First-principles data

clean Ru(0001), surface Ru atom (bonded to 9 Ru, and to O of the adsorbate; level with the adsorbate-free surface's top heavy atom) beside the adsorbed product of the step MoO2Cl* → MoO2* + Cl* (earlier: MoO2Cl2 dissociates at its bond to Cl), at a coverage of 0.99/nm² by RPBE ΔSCF on r2SCAN+rVV10 geometries (remark: its lab check passed, but had no case like this; the product may have lower forms) -> core-level Ru 3d5/2 binding energy (from the Fermi level, calibrated to one measured line) 280.00 eV, core-level Ru 3d5/2 binding-energy shift (relative to the substrate's own line) 0.01 eV